Computed values

Within PBE, a neutral P vacancy in Na3Sc3Ag6As4P2 [P321] (36-atom cell, from the pure elements) is found to have an E<sub>form</sub> of 2.6 eV. A neutral Te vacancy (6-fold site) in a sheet of GeIn2Te4 (28-atom cell, from the pure elements) was studied in PET-MAD-S 1.6 (machine-learned potential) (remark: doubtful: the cell's symmetry or starting geometry may have kept it from a lower structure), where its E<sub>form</sub> equals 1.0 eV. A neutral Ge vacancy (site 4 of 6) in SnGe<sub>6</sub>Si<sub>3</sub> [R3m, #160] (30-atom host supercell, chemical potentials taken from the elemental phases) was studied in r2SCAN, where its E<sub>form</sub> equals 3.1 eV. A neutral interstitial H atom in molybdenum diarsenide [I4/mmm, #139] (27-atom cell, As-rich growth conditions) was studied in PBE+D3(BJ), where its E<sub>form</sub> equals 2.4 eV.